crystal, space group, method, remark, magnetic moment [μB/atom]
HfW₂₃N₄₈, C222, r2SCAN meta-GGA, the magnetic order is undecided, 0.03
Be₂GeSiP₄, I4̄, r²SCAN+rVV10, -, 0.00
Pt4Cd3In, I4/mmm, r²SCAN+rVV10, -, 0.00
NiIr2, Immm, r2SCAN meta-GGA, -, 0.00
Hf₅TaC₆, C2/m, r2SCAN meta-GGA, -, 0.00
Ga₄SnSb₂Se, I4̄2m, r2SCAN meta-GGA, -, 0.00
ZnTeF₆, R3̄, r²SCAN+rVV10, -, 0.00
ThCu2Sn2, P4/nmm, r2SCAN meta-GGA, -, 0.00
Ni₈Sn₇Si(BO₃)₁₆, R3̄, r²SCAN+U, the magnetic order is undecided, 0.00
BaFeF₄, Cmc2₁, r²SCAN+U, -, 0.00
Sr₃Bi₄, Cmcm, r2SCAN meta-GGA, -, 0.00
Sc4CS2, Cmmm, r²SCAN+rVV10, -, 0.00